PBEsol gives intermetallic Cr2FePt9 (P4/mmm) a net magnetic moment μ of 0.83 μB/atom.